First-principles data

Task: estimate the DFT (PBEsol) result for S-site As in a sheet of PtSSe (doped with 8.33% arsenic) (remark: doubtful).
Answer: E_vac − EF 5.67 eV

Task: estimate the DFT (PBEsol) result for a 2D slab of Mg3Br5Cl.
Answer: mean nearest-neighbour (NN) spacing 2.596 Å, thickness excluding van der Waals radii 3.033 Å, a-axis length 6.545 Å, average distance from Cl to its 3 nearest neighbors 2.518 Å and average distance from Br to its 3 nearest neighbors 2.662 Å

Task: estimate the DFT-LDA result for the (100) facet of AgTi [P4/nmm] (film thickness 4.3 Å).
Answer: surface energy γ 2.02 J m-2

Task: estimate the DFT-LDA result for In-site Sn (site 2 of 4) in GaIn4ScN6 [P3m1] (1/12 substitution).
Answer: a-axis length 3.460 Å, unit cell dimension c 16.50 Å, mean dopant-site bond length (CN = 4) 2.068 Å and relative variation of the volume per atom 0.214 %

Task: estimate the DFT (PBE) result for the (110) surface of VFeSb [F-43m] (6.1 Å film) (remark: doubtful).
Answer: surface energy γ 1.84 J m-2

Q: What does r2SCAN+rVV10 give for a neutral Cl-site vacancy (site 2 of 2) in PtCs2Cl3F3 [Fmm2] (36-atom supercell, elemental reference states) (remark: doubtful: it includes the strain energy of another functional's geometry)?
A: The defect formation energy is 2.30 eV.

Q: What does PBE+D3(BJ) give for a 2D slab of TaHfSe2Te2 [Pm] (number of layers: 2) (remark: doubtful)?
A: The E_vac − EF is 4.72 eV.

Task: estimate the PBE+D3(BJ) result for Sn4As3P [Pm-3m].
Answer: V/N 22.9 Å^3/atom

Q: What does r2SCAN meta-GGA give for a neutral Pb-on-Ba antisite in Ba2ZrPbO6 [Fm-3m] (40-atom cell, from the pure elements) (remark: doubtful: it includes the strain energy of another functional's geometry)?
A: The defect formation energy is 4.58 eV.

Q: What does DFT (PBE) give for a neutral Al interstitial in GaAl4As5 [Cm] (30-atom cell)?
A: The theoretical largest gap near EF is 0.313 eV and the theoretical gap between the highest occupied and lowest unoccupied levels is 0.000 eV.

Q: What does DFT (PBEsol) give for the (100) facet of Ta3Ga2 [P4/mbm] (film thickness 13.7 Å)?
A: The DOS within ~0.2 eV of EF is 0.580 states/eV per atom.

Task: estimate the revPBE+D3(BJ) result for a neutral Te-site vacancy (site 3 of 3) in a sheet of Ga2TeSe (36-atom supercell, elemental reference states) (remark: doubtful: it includes the strain energy of another functional's geometry).
Answer: defect formation energy 2.21 eV

Q: What does PET-MAD-S 1.6 (machine-learned potential) give for Zn3Hg3Te4Se2 [Cm]?
A: The heat of formation is -0.42 eV atom⁻¹.

Q: What does PET-MAD-S 1.6+D3(BJ) (machine-learned potential) give for a 2D slab of Mo2S3Te [P2_1/m] (layer number N = 1)?
A: The cleavage energy Ecl is 0.41 J m-2.

Q: What does PET-OMAD-S (machine-learned potential) give for TiZrN [Cmmm]?
A: The Voigt–Reuss–Hill shear modulus is 118.0 GPa and the Young's modulus (Voigt–Reuss–Hill average) is 291.4 GPa.

Task: estimate the r2SCAN+D3(BJ) result for the (110) surface of AlN [F-43m] (7.8 Å film) (remark: doubtful: it includes the strain energy of another functional's geometry).
Answer: surface energy γ 2.71 J m-2